DFT results

ThOs2 in Fd-3m, neutral Th vacancy, 24-atom cell, Os-rich
functional: mBEEF
energy of formation: 2.56 eV

ordered PtS1.5Se0.5 in Pm, no. 6, neutral S-site vacancy (site 2 of 3), 24-atom cell, from the pure elements
functional: HSE06+D3(BJ)
remark: doubtful: it includes the strain energy of another functional's geometry
energy of formation: 2.66 eV

Zr-Pd compound Zr3Pd5 in P4/mmm, no. 123, neutral Pd-site vacancy (site 1 of 3), 32-atom cell, Zr-rich
functional: GGA-PBEsol
energy of formation: 1.35 eV

AlAs3Ga6P4 in Imm2, no. 44, neutral As-on-Ga antisite (site 2 of 6), 28-atom cell, from the pure elements
functional: r²SCAN
energy of formation: 2.70 eV

ordered InP0.5Sb0.5 in P-3m1, no. 164, neutral In-on-P antisite (site 2 of 2), 36-atom cell, from the pure elements
functional: GGA-PBEsol
remark: doubtful
energy of formation: 0.48 eV

TaNb4C5 in R-3m, neutral Nb vacancy (site 2 of 2), 40-atom cell, from the pure elements
functional: r²SCAN
energy of formation: 4.68 eV

Hf-Ta-Ga compound Hf3Ta2Ga3 in P-31m, no. 162, neutral Hf-site vacancy, 48-atom cell, from the pure elements
functional: TM
remark: doubtful: it includes the strain energy of another functional's geometry
energy of formation: 4.79 eV

NaTl2AlF6 (sodium thallium aluminum fluoride) in Fm-3m, no. 225, neutral Al-site vacancy, 40-atom cell, from the pure elements
functional: r²SCAN
energy of formation: 13.11 eV

In2GaAl3As6 (indium gallium aluminum arsenide) in P3m1, no. 156, neutral native As interstitial, 36-atom cell, from the pure elements
functional: r²SCAN
energy of formation: 3.15 eV

Cd5HgS3Se3 in P3m1, no. 156, neutral Se-site vacancy (next to 3 Cd and 1 Hg), 48-atom cell, from the pure elements
functional: r2SCAN+D4+SOC
remark: doubtful: it includes the strain energy of another functional's geometry
energy of formation: 2.21 eV

Na3AlAs2 (sodium aluminum arsenide) in Ibam, no. 72, neutral Al-site vacancy, 48-atom cell, from the pure elements
functional: DFT-LDA
remark: doubtful: it includes the strain energy of another functional's geometry
energy of formation: 3.74 eV

HfV6P4 (hafnium vanadium phosphide) in P-6m2, no. 187, neutral Hf-on-vanadium antisite (4-fold site), 33-atom cell, from the pure elements
functional: HSE
remark: doubtful: it includes the strain energy of another functional's geometry
energy of formation: 1.27 eV

GeSi2 in P2/m, no. 10, neutral Ge-site vacancy (site 2 of 2), 48-atom cell, Ge-rich
functional: vdW-DF3-opt1
remark: doubtful: it includes the strain energy of another functional's geometry
energy of formation: 3.32 eV

Au2AgInSb in P3m1, neutral Sb-on-In antisite, 30-atom cell, from the pure elements
functional: HSE
remark: doubtful: it includes the strain energy of another functional's geometry
energy of formation: 0.51 eV

TlIn4I5 (thallium indium iodide) in Immm, no. 71, neutral Cu in an interstitial position, 30-atom cell, from the pure elements
functional: PET-OMat-S (machine-learned potential)
energy of formation: 1.34 eV

Ti4SnTe8 in I-4m2, neutral Te vacancy (3-fold site), 26-atom cell, from the pure elements
functional: HSE
remark: doubtful: it includes the strain energy of another functional's geometry
energy of formation: 2.79 eV

KAgZrF6 (potassium silver zirconium fluoride) in P312, no. 149, neutral He in an interstitial position, 27-atom cell, from the pure elements
functional: DFT-LDA
remark: doubtful: it includes the strain energy of another functional's geometry
energy of formation: -0.02 eV

WV2IrO8 (tungsten vanadium iridium oxide) in Imm2, no. 44, neutral O-site vacancy (site 4 of 4), 36-atom cell, from the pure elements
functional: HSE
remark: doubtful: it includes the strain energy of another functional's geometry
energy of formation: 4.32 eV

AcBr2I in Cmcm, no. 63, neutral native Br interstitial, 24-atom cell, from the pure elements
functional: rVV10
remark: doubtful
energy of formation: 1.24 eV

RbNaMg2P2 (rubidium sodium magnesium phosphide) in P4mm, no. 99, neutral P-site vacancy (site 1 of 2), 24-atom cell, from the pure elements
functional: HSE
remark: doubtful: it includes the strain energy of another functional's geometry
energy of formation: 3.64 eV

FrTl2F7 (francium thallium fluoride) in Cmmm, no. 65, neutral native F interstitial, 30-atom cell, from the pure elements
functional: rev-vdW-DF2
remark: doubtful: it includes the strain energy of another functional's geometry
energy of formation: 0.60 eV

Pb8S3Se3Te2 in Pm, no. 6, neutral Pb-site vacancy (site 3 of 8), 32-atom cell, from the pure elements
functional: HSE
remark: doubtful: it includes the strain energy of another functional's geometry
energy of formation: 2.51 eV

ZrTa3C4 (zirconium tantalum carbide) in I4/mmm, no. 139, neutral C-site vacancy (next to 5 Ta and 1 Zr), 40-atom cell, from the pure elements
functional: OFR2
remark: doubtful: it includes the strain energy of another functional's geometry
energy of formation: 0.74 eV

CdHg6ZnS8 (cadmium mercury zinc sulfide) in P-42m, no. 111, neutral Hg-site vacancy (site 1 of 3), 32-atom cell, from the pure elements
functional: r²SCAN
energy of formation: 2.75 eV

W-Mo compound W4Mo3 in C2/m, no. 12, neutral W-site vacancy (site 1 of 2), 28-atom cell, Mo-rich
functional: GGA-PBEsol
energy of formation: 3.46 eV

Sc-Pd-Ag compound ScPd9Ag2 in P4/mmm, no. 123, neutral Ag-site vacancy, 24-atom cell, from the pure elements
functional: GGA-PBEsol
energy of formation: 1.62 eV

Al7P4Sb3 in R3, no. 146, neutral Sb-site vacancy, 42-atom cell, from the pure elements
functional: r²SCAN
energy of formation: 3.80 eV

Ca-La-In-Sn compound CaLaInSn in F-43m, no. 216, neutral Sn-on-Ca antisite, 32-atom cell, from the pure elements
functional: PET-MAD-S 1.6 (machine-learned potential)
energy of formation: 1.09 eV

B2La2N2NiRh in P-4m2, no. 115, neutral N-site vacancy, 32-atom cell, from the pure elements
functional: r²SCAN
energy of formation: 3.37 eV

Ir3CuAl4 in P4/mmm, neutral N interstitial, 32-atom cell, from the pure elements
functional: GGA-PBEsol
energy of formation: 0.72 eV

BaNb5O8 in P4/m, neutral Nb vacancy (4-fold site), 28-atom cell, from the pure elements
functional: r²SCAN
energy of formation: 4.29 eV

Mg-Ti-Pd compound MgTiPd in P4/nmm, no. 129, neutral Pd-on-Ti antisite, 54-atom cell, from the pure elements
functional: MS0
remark: doubtful: it includes the strain energy of another functional's geometry
energy of formation: 0.33 eV